{"compound": "InP (F-43m) with Mn on 3.12% of the In sites (6.1×10²⁰ cm⁻³)", "system": "periodic array of neutral dopants, at the undoped r2SCAN+rVV10 lattice, site symmetry -43m, no spin-orbit coupling", "method": "r2SCAN", "remark": "not checked against measurements; the mass is rough, as the band is strongly mixed", "band velocity at EF normalised to the undoped value after correction for band folding by the dopant array": 0.93}
{"compound": "reaction Ni(iPr-dad)2* → Ni(iPr-dad)* + iPr-dad* on Ni/Si-terminated NiSi(111) precovered with 0.6 iPr-dad per nm²", "system": "1.54 nm² cell, iPr-dad: 1,4-diisopropyl-1,4-diazabutadiene", "method": "harmonic transition-state theory on optB88-vdW//rev-vdW-DF2", "remark": "the same calculation in rev-vdW-DF2 missed its lab check on clean surfaces' barriers; the layer rearranges into a higher form than its reference, and a lower one may exist; DFT didn't follow the whole path; may be too fast, as any rise to the separated fragments isn't counted", "log₁₀ of the forward rate constant kf (s⁻¹) at 200 °C": 7.7, "log₁₀ of the forward rate constant kf (s⁻¹) at 300 °C": 8.7, "log₁₀ of the forward rate constant kf (s⁻¹) at 400 °C": 9.4}
{"compound": "2H-WS2:F (P63/mmc, [F] = 7.7×10²⁰ cm⁻³, 2.08% of S sites)", "system": "bulk, supercell with neutral dopants, fixed undoped r2SCAN+rVV10 lattice, Wyckoff site symmetry m, spin-orbit coupling omitted", "method": "r2SCAN on r2SCAN+rVV10 geometries", "remark": "not checked against measurements; another form is close in energy, and other methods may prefer it", "host-core-aligned shift of the valence band maximum (VBM) with doping [eV]": -0.011, "VBM spectral weight [%]": 98, "F share of the VB edge [%]": 0.2, "minority-spin VBM minus majority-spin VBM [eV]": 0.016, "CBM shift upon doping, with host-core alignment [eV]": -0.011, "CBM spectral weight [%]": 87}
{"compound": "(Sr, W) co-doped monoclinic HfO2 (P21/c) with 6.25% Sr and 6.25% W on the cation sites", "system": "0 GPa, Hf28Sr2W2O64 quasirandom supercell, single configuration", "method": "r2SCAN+rVV10", "beta angle of the monoclinic unit cell [degrees]": 99.0, "V per cation [Å3]": 34.68}
{"compound": "single Zr atom adsorbed on TiN(111) with a complete O overlayer at the bulk-continuation N sites", "method": "rev-vdW-DF2", "remark": "the same calculation in r2SCAN+rVV10 missed its lab check on barriers; an idealized termination", "surface migration energy by the hopping mechanism, easiest direction [eV]": 1.143}
{"compound": "S diffusion along the coincidence interface of Cu(111) with N-terminated TiN(111)", "system": "matched at 4:3 surface cells, rotated by 30°, TiN strained by -2.4% and -2.4%", "method": "RPBE", "remark": "the same calculation in r2SCAN missed its lab check; an idealized interface", "migration energy of the substitutional sulfur–copper vacancy complex along [-101] [eV]": 0.13, "migration energy of the substitutional sulfur–copper vacancy complex along [1-21] [eV]": 0.13}
{"compound": "wurtzite AlN", "space_group": "P63mc", "system": "Zn on Al's site next to interstitial H, charge -1, spin 1/2, about Cs symmetry, nucleus: Al with 4 N at 1.84 to 1.91 Å, 3.9 Å from the atom with the most spin, mean of 2 alike", "method": "DD-PBE0 on HSE06 geometries", "remark": "this charge is never the stable one; the isotropic part lacks core polarization", "a_iso(²⁷Al) [MHz]": 38.5, "²⁷Al dipolar hyperfine coupling b (A∥ = a_iso + 2b) [MHz]": 3.51}
{"compound": "diamond cubic Si", "space_group": "Fd-3m", "system": "Pt on Si's site next to interstitial F, net spin 1 μB at charge 0 and 0 μB at charge -1, in a metastable form at charge -1", "method": "r2SCAN", "remark": "one charge would lose its carrier to a band; such values missed their lab check", "full width at half maximum of the emission band at 0 K for hole capture at charge -1 [eV]": 0.11}
{"compound": "SiH3N(CH3)2 adsorbed on Si-terminated MnP-type RhSi(011) (axes b < a < c) precovered with 12.6 Si per nm²", "system": "1.58 nm² cell", "method": "RPBE//rev-vdW-DF2", "remark": "the same calculation in rev-vdW-DF2 missed its lab check on clean surfaces; the search may have missed a lower arrangement of the layer", "ΔE_ads (negative for stable adsorption) [eV]": 0.33}
{"compound": "splitting of adsorbed N2 into 2 adsorbed nitrogen atoms on the ruthenium (10-15) surface carrying 8.9 NH species per square nanometer", "system": "slab area 1.35 × 10⁻¹⁴ cm² per cell", "method": "harmonic transition-state theory on r2SCAN+rVV10//rev-vdW-DF2", "remark": "the same calculation in rev-vdW-DF2 missed its lab check on clean surfaces' barriers; the barrier may be too high, as the path starts above the reactants' lowest state", "log₁₀ of the forward rate constant kf (s⁻¹) at 200 °C": 1.5, "log₁₀ of the forward rate constant kf (s⁻¹) at 300 °C": 3.3, "log₁₀ of the forward rate constant kf (s⁻¹) at 400 °C": 4.5, "log10(sr) at 300 °C, with sr the reactive sticking coefficient without blocking by the layer": -10.2}
{"compound": "bare Mo(110)", "system": "band of the in-plane vibration of H bonded to three Mo (mixed with the up-and-down vibration of H bonded to three Mo; the lower in wavenumber of 2 such; one mode per cell) at the reacting site after the step AlHMe2 → AlMe2* + H*, 1.1 nm² cell", "method": "r2SCAN+rVV10", "remark": "not checked against measurements; the product may have lower forms", "IR intensity per cell with the field normal to the surface [km/mol]": 2.4}
{"compound": "bare Al(111)", "system": "band of the rock of CH3 bonded to Si (the 3rd highest in wavenumber of 3 such; one mode per cell) at the reacting site after the step SiMe3(NMe2) → SiMe3* + NMe2*, 1.1 nm² cell", "method": "rev-vdW-DF2", "remark": "such values missed their lab check in r2SCAN+rVV10; the product may have lower forms", "harmonic frequency [cm⁻¹]": 657}
{"compound": "distorted form of the adsorbate-free c-TaN(100) surface", "system": "C atom (bonded to 3 H and C; one of 4 alike) of intact adsorbed SiH3(NiPr2), adsorbed at an areal density of 0.65/nm²", "method": "r2SCAN on r2SCAN+rVV10 geometries", "remark": "the thin slab distorts; the surface is metastable, as it has a lower form; at best metastable, as a reacted form is lower; the hole is probably overscreened in this small cell", "Bader charge of C with the core hole (hole charge included) [e]": -1.12, "increase in the adsorbate's Bader electron population with the core hole (an overestimate of the charge transfer)": 0.38}
{"compound": "porous OSG (SiCOH) with CH3/Si = 2/3 (Si27C18O45H54 cell)", "system": "reaction Si-CH3 + H2S → Si-SH + CH4 of one molecule with one Si-CH3 bond, at one 1.84 Å bond picked as typical, with the attacked Si bonded to O at 1.62, O at 1.62, O at 1.64 and C at 1.84 Å, and the leaving C to H at 1.09, H at 1.09, H at 1.10 and Si at 1.84 Å at angles of 111°, 111° and 111° to the bond", "method": "rev-vdW-DF2 on r2SCAN+rVV10 geometries", "remark": "not checked against measurements; the glass is a bond-switching model", "pre-reactive complex energy relative to the separated reactants (free molecule and empty glass) [eV]": -0.34}
{"compound": "a-InGaZnO (In:Ga:Zn = 1:4:1)", "system": "O atom (bonded to 2 In, 1 Ga and 1 Zn at 1.87 to 2.34 Å), defect-free, melt-quenched sample 6", "method": "HSE06 on r2SCAN geometries", "remark": "such values missed their lab check; a learned potential made the glass; the sign means little, as η is near 1", "nuclear quadrupole coupling constant C_Q of ¹⁷O [MHz]": 2.73}
{"compound": "Si0.5Ge0.5(100)-(2×1), with one Cl on each dimer atom", "system": "surface Cl atom (bonded to Ge, and to Al of the adsorbate; 0.1 Å above the adsorbate-free surface's top heavy atom) beside reacted AlMe3 (split into C2H6AlCl (with Cl from the slab, on Cl) and CH3 (on Si)), coverage 0.82 per nm²", "method": "HSE06 ΔSCF on r2SCAN+rVV10 geometries", "remark": "its lab check passed, but had no case like this; one random arrangement of the alloy; other products may be lower", "EB(Cl 2p3/2) (adsorbate-free surface E_vac = 0, calibrated to one experimental line) [eV]": 204.96}
{"compound": "reaction Co(acac)2* → Co(acac)* + acac* on Si-terminated CoSi2(111) precovered with 2.7 acac per nm²", "system": "1.49 nm² cell, acac: acetylacetonate", "method": "rev-vdW-DF2", "remark": "this method missed its lab check on clean surfaces' barriers; an adsorbed state may be short-lived; the barrier may be far too high, as the path may not begin at the reactant's lowest pose; the layer rearranges into a higher form than its reference, and a lower one may exist; the search may have missed a lower arrangement of the layer", "activation energy from the adsorbed reactant [eV]": 1.63}
{"compound": "amorphous phase of Si4O5N2", "system": "reaction Si-O + HBr → Si-Br + H-O of one molecule with one Si-O bond, in the reaction product, for a 1.64 Å bond chosen as representative, where the Si under attack was bound to 3 O and 1 N and the departing O to 2 Si at 117° to the bond", "method": "r2SCAN+rVV10", "remark": "a learned potential made the glass", "Bader charge on the attacked Si atom [e]": 3.10, "partial charge (Bader) on the leaving O [e]": -1.50, "Bader charge q of the Br from the incoming molecule [e]": -0.67, "Bader charge on the transferred H atom [e]": 0.66}
{"compound": "wurtzite GaN", "space_group": "P63mc", "system": "Mn on Ga's site next to P on N's site, charge +2, C3v symmetry", "method": "HSE06 at r2SCAN's lattice", "phosphorus–manganese bond distance in the defect center [Å]": 2.164}
{"compound": "stibnite antimony sulfide", "system": "W_Sb center, at the 4c position, 5 × S at ⟨d⟩ = 2.70 Å, under the growth limit most favourable to the dopant (Δμ_W = -1.68 eV, Δμ_Sb = 0 eV, zero = pure element)", "method": "r2SCAN+rVV10 with HSE06 band edges", "remark": "not checked against measurements", "formation energy in the +3 charge state with the Fermi level at the valence band maximum [eV]": -0.41, "formation energy in the +2 charge state with the Fermi level at the valence band maximum [eV]": 0.34, "formation energy in the +1 charge state with the Fermi level at the valence band maximum [eV]": 1.36, "formation energy in the 0 charge state with the Fermi level at the valence band maximum [eV]": 2.52, "formation energy in the -1 charge state with the Fermi level at the valence band maximum [eV]": 4.09, "formation energy in the -2 charge state with the Fermi level at the valence band maximum [eV]": 5.43}
{"compound": "alpha-Al2O3", "space_group": "R-3c", "system": "Au on Al's site, charge 0, spin 1, about C3 symmetry, nucleus: Au with 6 O at 2.06 to 2.16 Å, part of the defect and with the most spin", "method": "HSE06", "remark": "transition-metal guests' couplings missed their lab check; the orbital term is left out, and may be large", "smallest-magnitude principal value of the ¹⁹⁷Au hyperfine tensor [MHz]": -147, "intermediate-magnitude principal value of the ¹⁹⁷Au hyperfine tensor [MHz]": -147, "A(¹⁹⁷Au) principal value (largest in magnitude) [MHz]": -152, "¹⁹⁷Au isotropic hyperfine coupling from core spin polarization [MHz]": -88.8}
{"compound": "shorted parallel-plate capacitor made of (0001)-oriented WZ Al0.67Sc0.33N and (111)-oriented, titanium-terminated TiN electrodes", "system": "8 cation planes thick, ordered alloy with zigzag chains of the rarer cation, rock-salt TiN strained to fit the film, single domain, with 1/3 F added for each outermost cation at its top interface, polarized away from the top interface, planes counted from the interface that the polarization points away from", "method": "r2SCAN+rVV10", "remark": "not checked against measurements; the electrode is strained by up to 5.6%; an interface reacted", "DOS(EF) of cation plane 1 [per eV per cation]": 0.019, "DOS(EF) of cation plane 2 [per eV per cation]": 0.0047, "DOS(EF) of cation plane 3 [per eV per cation]": 0.00065, "DOS(EF) of cation plane 4 [per eV per cation]": 0.00015, "DOS(EF) of cation plane 5 [per eV per cation]": 0.00024, "DOS(EF) of cation plane 6 [per eV per cation]": 0.0015}
{"compound": "hydrogenated amorphous silicon carbonitride (SiCN:H) with 21% H (modelled as Si46N32C26H28)", "system": "reaction Si-C + HCl → Si-Cl + H-C of one molecule with one Si-C bond, at one 1.94 Å bond picked for a low transition state, with the attacked Si bonded to 2 N and 2 C, and the leaving C to 4 Si at angles of 85°, 91° and 134° to the bond", "method": "r2SCAN+rVV10", "remark": "the glass is a bond-switching model; this glass's gap and easiest reactions may be those of defects; the highest of 2 saddles; a higher saddle may lie on the way", "theoretical supercell bandgap at the Γ point in the transition state [eV]": 1.81}
{"compound": "Si diffusion along the Σ3 (112)[1-10] symmetric tilt grain boundary in bcc W", "method": "RPBE", "remark": "the same calculation in r2SCAN missed its lab check", "energy change on segregation from the lowest-energy site in bulk W (negative if energetically favourable) [eV]": -0.36}